Calculated properties

compound & space group & case & theory & binding energy of the loosest O atom [eV] & volume that the loosest O atom takes up [Å³] & change of the cell's net moment with one O atom removed [μB] \\
\hline
Ca2BiVO6 & Cmc21 & element: O & r2SCAN & 4.32 & -11.8 & 0.00 \\